Simulation summary

Calculations on aluminum at the zirconium position neighboring an oxygen vacancy in monoclinic ZrO2 (charge 0, spin 1/2, on the O site with 3 Zr at a mean 2.09 Å, about C1 symmetry, nucleus: Zr with 6 O at 2.04 to 2.29 Å, 3.45 Å from the atom with the most spin) with DD-PBE0 on HSE06 geometries (remark: hardly checked against measurements for such a metal; the orbital term is left out, and may be large; the isotropic part lacks core polarization) yield an anisotropic component (A∥ − A_iso)/2 of the ⁹¹Zr hyperfine tensor of -11.2 MHz.